First-principles data

Within r²SCAN, Y2Ru in Pnnm is found to have a shear modulus of 23 GPa and a Young's modulus of 61 GPa.
Within r²SCAN, Cr3Si-type triniobium aluminide is found to have a shear modulus of 32 GPa and a Young's modulus of 90 GPa.